Simulation summary

Task: estimate the PBE0-D3(BJ)/SMD//B3LYP-D4 result for Ti-O bond breaking by H3PO4(aq) in TiO2 modeled as a Ti(OH)3-OTi(OH)3 cluster (plus 3 explicit H2O, etchant conc. 1 M, route beginning with attachment of the incoming group to the metal) (remark: this method missed its lab check; includes the metal's uptake of water; the metal may hold too few waters; forms with a further bridge, which can be much lower, were left out).
Answer: Gibbs energy of the third intermediate relative to the separated reactants (with the bond whole and a new group other than water on the metal, 25 °C) -7.5 kJ/mol and Gibbs energy of the product complex relative to the separated reactants (25 °C) 0.2 kJ/mol

Task: estimate the ωB97M-V/C-PCM//B3LYP-D4 result for Si nitride Si-N bond cleavage by H2F3⁻ (SiF3-N(SiH3)2 cluster, aqueous phase) (3 additional explicit water molecules, 1 M etchant, associative mechanism) (remark: this method missed its lab check).
Answer: Gibbs energy of the third intermediate relative to the separated reactants (adduct, 25 °C) -56.6 kJ/mol and Gibbs energy of the product complex relative to the separated reactants (25 °C) -64.7 kJ/mol

Q: What does PBE0-D3(BJ)/SMD//B3LYP-D4 give for the aqueous cleavage of the Hf-N bond of Hf(NH2)3-NHHf(NH2)3 (a cluster model of a nitrogen-rich nitride of Hf) by H3PO4 (plus 3 explicit H2O, etchant conc. 1 M, route beginning with attachment of the incoming group to the metal) (remark: this method missed its lab check; includes the metal's uptake of water; the metal may hold too few waters; forms with a further bridge, which can be much lower, were left out)?
A: The Gibbs energy of the third intermediate relative to the separated reactants (with the bond whole and a new group other than water on the metal, 25 °C) is -580.2 kJ/mol, the Gibbs energy of the fourth transition state relative to the separated reactants (H transfer, 25 °C) is -554.0 kJ/mol, the Gibbs energy of the fourth intermediate relative to the separated reactants (with the bond whole and a new group other than water on the metal, 25 °C) is -558.1 kJ/mol, the Gibbs energy of the fifth transition state relative to the separated reactants (Hf-N breaks, 25 °C) is -506.7 kJ/mol and the Gibbs energy of the product complex relative to the separated reactants (25 °C) is -538.8 kJ/mol.